diamond cubic Si in Fd-3m, Au on Si's site next to N on Si's site, charge -1, spin 1/2, about Cs symmetry, nucleus: Si with 3 Si at 2.31 to 2.34 Å and 1 Au at 2.36 Å, 2.36 Å from the atom with the most spin by DD-PBE0 on HSE06 geometries (remark: rough, as it's sensitive to the k-mesh; the isotropic part lacks core polarization) -> ²⁹Si isotropic hyperfine coupling constant 18.6 MHz, ²⁹Si anisotropic HFCC A$_{aniso}$ (A∥ = A$_{iso}$ + 2A_aniso) 0.59 MHz